First-principles data

## zinc-blende ZnS(110) with as many H2S as top-layer Zn, one in three dissociated to SH and H, surface S atom (bonded to H and Zn, and to Zn of the adsorbate; 0.1 Å below the adsorbate-free surface's top heavy atom; one of 2 alike) beside the adsorbed product of the step S-H* + ZnEt2 → S-ZnEt* + C2H6, surface coverage 0.82 nm⁻²
PBEsol ΔSCF on r²SCAN+rVV10 geometries results
remark: its lab check passed, but had no case like this; the surface is metastable, as it has a lower form; the product may have lower forms
core-level S 2p3/2 binding energy (from the vacuum level of the adsorbate-free surface, calibrated to one measured line): 167.04 eV
core-level S 2p3/2 binding-energy shift (relative to the substrate's own line): 0.57 eV

## hydroxylated anatase TiO2(001), with 4.7 terminal OH per nm², S atom (in CH3O3S; bonded to 3 O and C) of the adsorbed product of the step OH* + MeSO3H → O3SMe* + H2O, coverage 0.78 per nm²
PBEsol ΔSCF on r²SCAN+rVV10 geometries results
remark: its lab check passed, but had no case like this; the real surface's full reconstruction is left out; the product may have lower forms
core-level S 2p3/2 binding energy (from the vacuum level of the adsorbate-free surface, calibrated to one measured line): 173.68 eV